compound  case  theory  remark  result
amorphous HfO2 with 6.7 OH per nm²  inhibitor layer of isopropanol (bound by iPrOH + OH* → C3H7O* + H2O), 1.19 nm² cell  HSE06-D3(BJ)//r2SCAN+rVV10  r2SCAN+rVV10 missed its lab check on layers' densities and losses; one patch of a glass that a learned potential made; the full layer is unfavourable at 200 °C and 100 Pa  coverage at saturation, defined by site exhaustion or by further molecules gaining over 0.7 eV less than the first 5.0 molecules per nm²
bare (110) face of molybdenum  inhibitor layer of thiophene (bound by thiophene → C4H4S*), A = 1.54 nm² per cell  rev-vdW-DF2//r2SCAN+rVV10  r2SCAN+rVV10 missed its lab check on layers' densities and losses; a denser layer of further products may form  coverage at saturation, defined by site exhaustion or by further molecules gaining over 2.0 eV less than the first 2.6 molecules per nm²